First-principles data

- TiNiGe2 (Pmn21), (100) surface, 5.8 Å film: PBEsol density of states within about 0.2 eV of the Fermi level 0.794 states/eV per atom
- AlB2-type TaB₂(11-20) surface (P6/mmm, no. 191), slab thickness = 6.2 Å: rev-vdW-DF2 density of states within about 0.2 eV of the Fermi level 0.215 states/eV per atom
- FeSb (P63/mmc): PBE density of states within about 0.2 eV of the Fermi level 1.030 states/eV per atom, mean Fermi velocity 2.755 10⁵ m/s, spin polarisation near the Fermi level -48.61 %, largest spin moment on one atom 1.595 μB
- MnP-type PtGe(100) surface, slab thickness = 11.5 Å: PBE (remark: doubtful) density of states within about 0.2 eV of the Fermi level 0.314 states/eV per atom
- rock-salt InN(001) surface (Fm-3m, no. 225), slab thickness = 11.6 Å: rev-vdW-DF2 (remark: doubtful) density of states within about 0.2 eV of the Fermi level 0.075 states/eV per atom
- Be1 Ca1 Pb2 Ti1(100) surface (P4/nmm, no. 129), slab thickness = 6.7 Å: r²SCAN density of states within about 0.2 eV of the Fermi level 0.401 states/eV per atom, spin polarisation near the Fermi level -9.85 %, largest spin moment on one atom 0.825 μB
- TiNbO4 (Cmmm), (100) surface, 9.9 Å film: vdW-DF-cx density of states within about 0.2 eV of the Fermi level 0.432 states/eV per atom
- Hg, (101) film, film thickness ~12 Å: WC density of states within about 0.2 eV of the Fermi level 0.245 states/eV per atom
- C1 Ge4 Si2 Sn3(100) surface (Imm2, no. 44), slab thickness = 6.0 Å: PBE+D3(BJ) density of states within about 0.2 eV of the Fermi level 0.244 states/eV per atom
- ZrTiSi2 (P21/m), (010) surface, 7.4 Å film: PBE density of states within about 0.2 eV of the Fermi level 0.587 states/eV per atom
- hcp Ag(0001) surface (P6₃/mmc, no. 194), slab thickness = 19.1 Å: PBE density of states within about 0.2 eV of the Fermi level 0.296 states/eV per atom
- VMn (Pm-3m), (110) surface, 6.1 Å film: PBE (remark: doubtful) density of states within about 0.2 eV of the Fermi level 1.224 states/eV per atom
- Hf1 N4 Ti2 Zr1(11-20) surface (R-3m, no. 166), slab thickness = 4.7 Å: PBEsol density of states within about 0.2 eV of the Fermi level 0.581 states/eV per atom
- W3Ge2Si4 (C2/m): PBEsol (remark: doubtful) density of states within about 0.2 eV of the Fermi level 0.124 states/eV per atom
- osbornite (TiN): PBE density of states within about 0.2 eV of the Fermi level 0.407 states/eV per atom, mean Fermi velocity 7.249 10⁵ m/s
- anti-CdI2-type Ti2O (P-3m1), (10-10) surface, 15.5 Å film: LDA density of states within about 0.2 eV of the Fermi level 0.936 states/eV per atom